First-principles data

compound, space group, theory, 450 nm reflectance [%], 550 nm reflectance [%], 633 nm reflectance [%], 650 nm reflectance [%]
Ca6CuSb2, P-62m, r2SCAN+rVV10, 32, 24, 45, 45
NbS2, R-3m, r2SCAN+rVV10, 20, 36, 44, 46
Bi2SrZn, Pnma, r2SCAN+rVV10, 54, 45, 39, 40
C12H16AuS8, P1, r2SCAN+rVV10, 16, 15, 13, 12
B6Ir9Y2, P6/mmm, DFT-r2SCAN, 44, 41, 42, 43
BaHg2Tl2, P4_2/mnm, DFT-r2SCAN, 63, 65, 64, 64
Ca2CuSb2, Cmc2_1, r2SCAN+rVV10, 38, 28, 22, 22
AcBaP2Pd2, P-3m1, DFT-r2SCAN, 23, 43, 43, 42